We ran r2SCAN meta-GGA on hafnia (Pbcn, No. 60) and found that its E_f is -3.90 eV atom⁻¹. When HfO2 (phase not stated) is measured, the formation enthalpy is -1120 kJ/mol (298 K).

We ran PET-OMat-S (machine-learned potential) on Pd4NiIn5 (P4/mmm, No. 123) and found that its wavenumber of the lowest-lying optical phonon at the Brillouin zone centre (negative if imaginary) is 39.06 cm-1.

When Pt3Ag7 (Pmm2, No. 25) is calculated with EAM (force field), the cell volume per atom is 16.1 Å³/atom.

We ran HSE06 hybrid DFT on a (110) slab of NaCl-type barium polonide (7.5 Å slab) and found that its valence band maximum below the vacuum level is 3.86 eV.

When substitutional P on the C site (PC) (site 4 of 5) in Nb4W2C5 (C2, No. 5) (1/15 substitution) is calculated with HISS, the density of states within about 0.4 eV of the Fermi energy is 0.342 states/eV per atom.

When TiCu2Al (Fm-3m, No. 225) is calculated with WC, the density of states within about 0.2 eV of the Fermi energy is 0.423 states/eV per atom and the ⟨vF⟩ is 5.002 10⁵ m/s.

When Hf2Cu2GeSiBiSb (I2_12_12_1, No. 24) is calculated with GGA-PBEsol, the density of states within about 0.4 eV of the Fermi energy is 0.268 states/eV per atom and the formation energy referenced to the P-4m2 phases of Hf2Cu2GeSiSb2 and Hf2Cu2GeSiBi2 is 3.585 meV/atom.

When ScPb (Pnma) is calculated with r2SCAN meta-GGA, the lattice parameter along the a axis is 8.046 Å, the lattice constant b is 4.232 Å, the lattice parameter c is 5.929 Å, the ρ_calc is 8.296 g/cm³, the average nearest-neighbour interatomic distance is 2.942 Å and the average nearest-neighbor distance around Sc (CN = 5) is 3.004 Å.

When ordered Sn0.125Ge0.75Si0.125 (Cm, No. 8) is calculated with vdW-DF2, the density of states within about 0.4 eV of the Fermi energy is 0.058 states/eV per atom.

When Zr substituting for Y (9-fold site) in Y2I3 (C2/m) (1 in 12) is calculated with vdW-DF (remark: doubtful: it includes the strain energy of another functional's geometry), the substitutional energy is 1.31 eV.

We ran GGA-PBEsol on Mo2Mn3Co (R-3m, No. 166) and found that its elastic stiffness constant C33 is 512.1 GPa, its elastic stiffness constant C44 is 137.0 GPa, its Poisson's ratio (Hill) is 0.295, its longitudinal wave velocity of the polycrystalline aggregate is 7.175 km s⁻¹, its polycrystalline shear wave velocity is 3.867 km s⁻¹ and its Debye temperature derived from elastic moduli is 563.6 K.

When Ta2Mo4B3C (Amm2) is calculated with TM, the cell volume per atom is 11.6 Å³/atom.

We ran HSE06 hybrid DFT on VNi2Zn3 (P4/mmm, No. 123) and found that its density of states within about 0.4 eV of the Fermi energy is 0.395 states/eV per atom.

When a (001) slab of potassium trichloride (P-1, No. 2) (22.8 Å slab) is calculated with PBEsol+D3(BJ), the valence band maximum below the vacuum level is 7.01 eV.

We ran rVV10 on substitutional Sb on the Se site (SbSe) (site 2 of 3) in TaW3S2Se6 (P-6m2, No. 187) (with 4.17% antimony) and found that its density of states within about 0.4 eV of the Fermi energy is 0.318 states/eV per atom.

When substitutional Pd on the Pt site (PdPt) (next to 12 Pt) in RhPt4 (R-3m, No. 166) (1/28 substitution) is calculated with r2SCAN meta-GGA, the substitutional energy is -0.13 eV.

When substitutional Ag on the Au site (AgAu) (10-fold site) in MgAu5As (P4/mmm, No. 123) (1/20 substitution) is calculated with GGA-PBEsol, the density of states within about 0.4 eV of the Fermi energy is 0.350 states/eV per atom.

When YPd2Al (P6_3/mmc, No. 194) is calculated with AM05, the density of states within about 0.4 eV of the Fermi energy is 0.550 states/eV per atom.

When a neutral vacancy on the Ti sublattice (VTi) in anatase (titanium dioxide) (30-atom supercell) is calculated with WC, the net spin magnetic moment per cell is 4 Bohr magnetons and the highest spin moment of any atom is 0.806 Bohr magnetons.

We ran GGA-PBEsol on TaPd8 (I4/mmm) and found that its elastic stiffness constant C33 is 273.6 GPa, its elastic stiffness constant C44 is 110.1 GPa, its Poisson's ratio (Hill) is 0.342, its longitudinal wave velocity of the polycrystalline aggregate is 4.950 km s⁻¹, its polycrystalline shear wave velocity is 2.427 km s⁻¹ and its Debye temperature derived from elastic moduli is 331.2 K.

When Ga4NP2As (Cm, No. 8) is calculated with r2SCAN meta-GGA, the E_f is -0.39 eV atom⁻¹.

When the (100) surface of SrIn8 (I4/mmm) (9.8 Å film) is calculated with r2SCAN meta-GGA, the average nearest-neighbour interatomic distance is 3.065 Å and the smallest interatomic separation is 2.930 Å.

We ran optB86b-vdW on Ti2TaSi6 (C222, No. 21) (remark: doubtful: it includes the strain energy of another functional's geometry) and found that its E_f is -0.54 eV atom⁻¹.

We ran rMS-RPBEl on a neutral Li interstitial defect (Li_i) in TiRuSi (Pnma, No. 62) (24-atom supercell) (remark: doubtful: the average over energy may be far from the value at the Fermi level itself, and can even change the other way) and found that its density of states within about 0.4 eV of the Fermi energy is 0.448 states/eV per atom.